Within DFT-LDA, perovskite YGaO3 (Pnma) (remark: doubtful: it includes the strain energy of another functional's geometry) is found to have a heat of formation of -3.10 eV per atom.
hexagonal iron monosilicide (FeSi) (P6_3/mmc, #194) (initial structure: wurtzite) was studied in GGA-PBE (remark: doubtful), where its average volume per atom equals 16.0 Å³ per atom.
A 2D form of MoW2S3Se3 (+3.6% in-plane uniaxial strain perpendicular to the shortest lattice vector) was studied in BLYP, where its calculated direct gap Eg,dir equals 1.438 eV.
orthorhombic Sn3AlV12 (Pmmm, #47) ((100) biaxial strain, ε = +2.25%) was studied in r²SCAN, where its lattice parameter a equals 4.797 angstrom, its unit-cell parameter b equals 5.046 angstrom, its c equals 9.943 angstrom, its volumetric mass density equals 6.860 g/cm3, its mean distance to the closest neighbouring atom equals 2.453 angstrom and its shortest bond length from Al to its first coordination sphere equals 2.671 angstrom.
Within GGA-PBEsol, monoclinic WTa6B7 (C2/m, #12) is found to have a mean density of states in a window of roughly ±0.4 eV centred on EF of 0.225 states/eV per atom.
Within GGA-PBE, monoclinic Pb6OSe5 (C2/m, #12) (at the lattice parameters of Pb6OS5) (remark: doubtful: the gap is so narrow that the bands may be crossed or inverted) is found to have a calculated band gap Eg of 0.02 eV.
monoclinic ordered Sn0.5Si0.5O2 (P2, #3) was studied in GGA-PBEsol, where its calculated direct gap Eg,dir equals 2.201 eV.
Within GW (G0W0@PBEsol), trigonal InBN2 (P3m1, #156) is found to have a calculated band gap Eg of 0.84 eV.
Within GGA-PBE, tetragonal SnTaBa2O6 (P4/mmm, #123) (remark: doubtful) is found to have a mean density of states in a window of roughly ±0.2 eV centred on EF of 0.103 states/eV per atom.
3R-tungsten disulphide (-4.5% (0001) biaxial strain, out-of-plane dimension fixed) was studied in DFT-LDA, where its total energy per atom referenced to zero strain equals 77.36 meV per atom and its average in-plane stress (tensile positive) equals -18.00 GPa.
Within r²SCAN, hexagonal Pb2Ca (P6_3/mmc, #194) is found to have a lattice parameter a of 5.469 angstrom, a c of 7.468 angstrom, a volumetric mass density of 7.802 g/cm3, a mean distance to the closest neighbouring atom of 3.314 angstrom, a shortest bond length from Ca to its first coordination sphere of 3.550 angstrom and a d_max from Ca to its first coordination shell of 3.799 angstrom.
Within r2SCAN+rVV10, Ga2AlP2Sb (P3m1) is found to have a calculated band gap Eg of 0.16 eV.
hexagonal Mo3TaS6Te2 (P-6m2, #187) was studied in PBE+D3(BJ), where its heat of formation equals -0.82 eV per atom.
Within GGA-PBEsol, rhombohedral NaSbN2 (R-3m, #166) is found to have an average volume per atom of 12.6 Å³ per atom.
Ga2ScAlN4 (R3m) was studied in PET-OMat-S (machine-learned potential), where its average volume per atom equals 9.9 Å³ per atom.
alpha-ThSi2-type lanthanum disilicide was studied in vdW-DF-cx, where its mean density of states in a window of roughly ±0.2 eV centred on EF equals 0.518 states/eV per atom.
monoclinic Pb3Se2Te (C2/m, #12) ((001) biaxial strain, ε = +2%) was studied in DFT-LDA, where its average volume per atom equals 29.8 Å³ per atom.
Within GGA-PBE, tetragonal ordered PbZr0.5Ti0.5O3 (P4mm, #99) (remark: doubtful) is found to have a c of 8.911 angstrom.
Within PBEsol+D3, GaAlO3 (R-3) (-1.6% biaxial strain in the (0001) plane) is found to have a total energy per atom referenced to zero strain of 7.447 meV per atom and an average in-plane stress (tensile positive) of -8.461 GPa.
Within GGA-PBE, tetragonal NiLa2S4 (I4/mmm, #139) (-3% uniaxial strain parallel to [001]) is found to have an average volume per atom of 22.9 Å³ per atom.
Within PET-OMat-S (machine-learned potential), monoclinic PdIrMn3Mo3 (Pm, #6) is found to have a Hill-averaged shear modulus GH of 88.48 GPa, a Young's modulus (Voigt–Reuss–Hill average) of 230.2 GPa, a ν_VRH of 0.301, a longitudinal wave speed cL in a polycrystal of 5.205 km/s, a polycrystalline transverse sound velocity of 2.778 km/s and a Debye temperature derived from elastic moduli of 387.1 K.
Within GFN1-xTB (tight binding), rhombohedral WTi4C5 (R-3m, #166) ((0001) biaxial strain, ε = +0.8%) is found to have a total energy per atom referenced to zero strain of 1.831 meV per atom and an average in-plane stress (tensile positive) of 3.813 GPa.
CdMgSn2O6 (R3) (+2.4% biaxial strain in the (11-20) plane) was studied in r2SCAN+D3(BJ), where its harmonic average of the effective mass of holes over crystal directions equals 2.186 m_e.
cubic AgMg2Li (Fm-3m, #225) (+0.75% uniaxial strain parallel to [111]) was studied in MACE-MPA-0 (machine-learned potential), where its average volume per atom equals 18.7 Å³ per atom.